First-principles data

compound & space group & case & method & remark & result \\
\hline
clean Cu(111) & - & band of the skeletal bend at CH bonded to two C (mixed with the skeletal bend at CH bonded to two C and Cu; skeletal bend at C bonded to two C and N; the 5th highest in wavenumber of 5 such; one mode per cell) at the reacting site after the step aniline → NHPh* + H* (aniline dissociates at a bond to H), 0.9 nm² cell & r²SCAN+rVV10 & not checked against measurements; the product may have lower forms & IIR per cell (E ⊥ surface) 0.1 km/mol \\
aluminium & Fm-3m & Ti-O pair (Ti on Al's site and interstitial O), 108-site supercell, 3.48 Å apart, sharing 2 host neighbours, O beside 4 Al & r²SCAN & - & minimum O-Al distance 1.84 angstrom \\
neutral Ne atom interacting with a neutral Rh atom in vacuum & - & lowest electronic state found, relative to the separate atoms & scalar-relativistic PBE0 & not checked against measurements & V(r = 1.1 Å) 44.95 eV; V(r = 1.2 Å) 28.63 eV; V(r = 1.3 Å) 18.18 eV; V(r = 1.4 Å) 11.46 eV; V(r = 1.5 Å) 7.296 eV; V(r = 1.6 Å) 4.741 eV \\
amorphous HfO₂ with 6.7×10¹⁴ OH/cm² & - & reaction BuPO3H2 → PC4H10O3* + H* (BuPO3H2 = butylphosphonic acid), 1.19 nm² cell, gas at 10 Pa & transition-state theory on ωB97M-V//r²SCAN+rVV10 & r2SCAN+rVV10 missed its lab check on sticking probabilities; no saddle was found; one patch of a glass that a learned potential made; the product can fall back, so it assumes a further step that takes 1 s & log10 of the net rate per site in s⁻¹ at 150 °C, for this reaction in the absence of competing ones 4.3; log10 of the net rate per site in s⁻¹ at 250 °C, for this reaction in the absence of competing ones 4.2; log10 of the net rate per site in s⁻¹ at 350 °C, for this reaction in the absence of competing ones 1.4; log10 of the net rate per site in s⁻¹ at 450 °C, for this reaction in the absence of competing ones -1.3 \\